Ru_Ni substitution at the Σ3 (111)[1-10] STGB in CsCl-type NiAl, segregant areal density 3.52 nm^-2
functional: r²SCAN + Landauer transport
remark: this method missed its lab check on pure metals' clean boundaries; may not be converged
increase in resistance-area product over the clean boundary: 0.204 fΩ m²
resistance-area product: 0.903 fΩ m²
mean electron reflection probability: 49.4 %
Landauer conductance divided by cross-sectional area: 0.5470 ×10¹⁵ S/m²

Co substituting for Ti at the (113) twin boundary in C54 TiSi2, 2.79 solute atoms per nm², with a the shortest axis and c the longest
functional: LAK + Landauer transport
remark: the same calculation in r2SCAN missed its lab check on pure metals' clean boundaries; the solute changed the boundary's structure; may not be converged
increase in resistance-area product over the clean boundary: 0.23 fΩ m²
resistance-area product: 1.89 fΩ m²
mean electron reflection probability: 53.4 %
Landauer conductance divided by cross-sectional area: 0.2817 ×10¹⁵ S/m²

Ru substituting for Al at the Σ11 (113)[1-10] symmetric tilt grain boundary in L12 Al3Sc, 1.81 solute atoms per nm²
functional: r²SCAN + Landauer transport
remark: this method missed its lab check on pure metals' clean boundaries; the solute hardly binds there; the solute's site lies off the boundary plane; the functionals differ widely on the added resistance; may not be converged
increase in resistance-area product over the clean boundary: 0.040 fΩ m²
resistance-area product: 1.78 fΩ m²
mean electron reflection probability: 50.5 %
Landauer conductance divided by cross-sectional area: 0.2839 ×10¹⁵ S/m²

Sn at the symmetric tilt GB in hcp Ru with boundary plane (11-22) and tilt axis [1-100], on Ru sites, solute coverage 4.23 atoms/nm²
functional: PBEsol + Landauer transport
remark: the same calculation in r2SCAN missed its lab check on pure metals' clean boundaries; may not be converged
increase in resistance-area product over the clean boundary: 0.291 fΩ m²
resistance-area product: 0.685 fΩ m²
mean electron reflection probability: 53.3 %
Landauer conductance divided by cross-sectional area: 0.7791 ×10¹⁵ S/m²

F at the Σ3(112)[1-10] symmetric tilt GB in fcc Ir, on Ir sites, solute coverage 1.38 atoms/nm²
functional: r²SCAN + Landauer transport
remark: this method missed its lab check on pure metals' clean boundaries; may not be converged
increase in resistance-area product over the clean boundary: 0.066 fΩ m²
resistance-area product: 0.640 fΩ m²
mean electron reflection probability: 56.1 %
Landauer conductance divided by cross-sectional area: 0.8755 ×10¹⁵ S/m²

Ta substituting for Al at the Σ5 (310)[001] symmetric tilt grain boundary in θ-CuAl2, segregant areal density 1.1 nm^-2
functional: LAK + Landauer transport
remark: the same calculation in r2SCAN missed its lab check on pure metals' clean boundaries; may include another fault beside the boundary; may not be converged
increase in resistance-area product over the clean boundary: 0.182 fΩ m²
resistance-area product: 0.706 fΩ m²
mean electron reflection probability: 39.1 %
Landauer conductance divided by cross-sectional area: 0.5539 ×10¹⁵ S/m²

Cl at the Σ11 (113)[1-10] symmetric tilt grain boundary in bcc W, interstitial, 1.0 solute atoms per nm²
functional: r²SCAN + Landauer transport
remark: this method missed its lab check on pure metals' clean boundaries; may not be converged
increase in resistance-area product over the clean boundary: 0.15 fΩ m²
resistance-area product: 1.49 fΩ m²
mean electron reflection probability: 56.1 %
Landauer conductance divided by cross-sectional area: 0.3766 ×10¹⁵ S/m²

B at the Σ3 (112)[1-10] symmetric tilt grain boundary in fcc Cu, interstitial, 3.19 solute atoms per nm²
functional: r²SCAN + Landauer transport
remark: this method missed its lab check on pure metals' clean boundaries; the solute changed the boundary's structure; may not be converged
increase in resistance-area product over the clean boundary: 0.151 fΩ m²
resistance-area product: 0.256 fΩ m²
mean electron reflection probability: 22.4 %
Landauer conductance divided by cross-sectional area: 0.8745 ×10¹⁵ S/m²

Mg at the Σ11 (113)[1-10] symmetric tilt grain boundary in fcc Rh, substituting for Rh, 8.35 solute atoms per nm²
functional: PBEsol + Landauer transport
remark: the same calculation in r2SCAN missed its lab check on pure metals' clean boundaries; may not be converged
increase in resistance-area product over the clean boundary: 0.505 fΩ m²
resistance-area product: 0.706 fΩ m²
mean electron reflection probability: 62.3 %
Landauer conductance divided by cross-sectional area: 0.8831 ×10¹⁵ S/m²

Zn at the Σ11 (113)[1-10] STGB of Al (fcc), on Al sites, solute coverage 1.08 atoms/nm²
functional: LAK + Landauer transport
remark: the same calculation in r2SCAN missed its lab check on pure metals' clean boundaries; may not be converged
increase in resistance-area product over the clean boundary: 0.009 fΩ m²
resistance-area product: 0.370 fΩ m²
mean electron reflection probability: 34.2 %
Landauer conductance divided by cross-sectional area: 0.9263 ×10¹⁵ S/m²

MnP-type NiSi (011) twin boundary with Cu in place of Si, segregant areal density 1.51 nm^-2
functional: PBEsol + Landauer transport
remark: the same calculation in r2SCAN missed its lab check on pure metals' clean boundaries; the solute hardly binds there; the solute's site lies off the boundary plane; may not be converged
increase in resistance-area product over the clean boundary: 0.18 fΩ m²
resistance-area product: 1.97 fΩ m²
mean electron reflection probability: 52.8 %
Landauer conductance divided by cross-sectional area: 0.2688 ×10¹⁵ S/m²

nickel occupying aluminum sites at a Σ7 (321)/[-111] symmetrical tilt boundary in RuAl with the CsCl structure, segregant areal density 3.0 nm^-2
functional: r²SCAN + Landauer transport
remark: this method missed its lab check on pure metals' clean boundaries; may not be converged
increase in resistance-area product over the clean boundary: 0.21 fΩ m²
resistance-area product: 1.33 fΩ m²
mean electron reflection probability: 64.5 %
Landauer conductance divided by cross-sectional area: 0.4858 ×10¹⁵ S/m²

Ag at the grain boundary of a Σ7 (321)[-111] symmetric tilt bicrystal of bcc Mo, on Mo sites, solute coverage 5.38 atoms/nm²
functional: r²SCAN + Landauer transport
remark: this method missed its lab check on pure metals' clean boundaries; the solute changed the boundary's structure; may not be converged
increase in resistance-area product over the clean boundary: 0.246 fΩ m²
resistance-area product: 1.01 fΩ m²
mean electron reflection probability: 54.7 %
Landauer conductance divided by cross-sectional area: 0.5402 ×10¹⁵ S/m²